Computed values

orthorhombic potassium copper arsenide K₂CuAs (Cmcm) (-2.25% isotropic strain within the (001) plane) was studied in PET-OMAD-S (machine-learned potential), where its average volume per atom equals 26.3 Å^3/atom.